Calculated properties

formula  system  theory  remark  result
(001) face of silicon (2×1 structure, rest of the surface covered with H)  band of the symmetric Si-H stretch of SiH3 bonded to Ge (one mode per cell) at the reacting site after the step SiH4(g) → SiH3* + H* (at the two atoms of one dimer (bare Ge and bare Ge)), supercell cross-section 2.4 nm²  DFT (PBEsol)  the product may have lower forms  mean length of the stretching bonds 1.499 Å
β-Si3N4(0001) with 6.0 NH2 and 6.0 NH per nm²  band of the Si-I stretch of I bonded to Si (mixed with the skeletal bend at SiH2 bonded to I and N; one mode per cell) at the reacting site after the step N-H* + SiH2I2 → N-SiH2I* + HI, 1.5 nm² cell  DFT (PBEsol)  the product may have lower forms  mean length of the stretching bonds 2.495 Å
surface-hydroxylated α-Al$_2$O$_3$(0001) with bridge-bonded OH at an areal density of 15.3 nm⁻²  band of the Si-O stretch of O bonded to two Al and Si (mixed with the skeletal bend at Si bonded to three C and O; one mode per cell) at the reacting site after the step O-H* + SiMe3Cl → O-SiMe3* + HCl, supercell cross-section 1.4 nm²  r2SCAN+rVV10  the product may have lower forms  mean length of the stretching bonds 1.658 Å; Cartesian force constant between the bond's two atoms (along the bond) 21.5 eV/Å²; share of the named motion in the band 39 %
α-cristobalite SiO$_2$(101) slab bearing 4.9 single silanols (≡Si-OH) per square nanometer of surface  band of the Si-O stretch of OH bonded to Hf and Si (mixed with the motion of the slab's own bonds; one mode per cell) at the reacting site before the step Hf-O-H* + HfCl4 → Hf-O-HfCl3* + HCl (earlier: HfCl4 binds at O-H and loses Cl as HCl, then H2O replaces the grafted group's Cl with OH, releasing HCl (three times)), supercell cross-section 1.6 nm²  r2SCAN+rVV10  -  mean length of the stretching bonds 1.668 Å; Cartesian force constant between the bond's two atoms (along the bond) 19.9 eV/Å²; share of the named motion in the band 41 %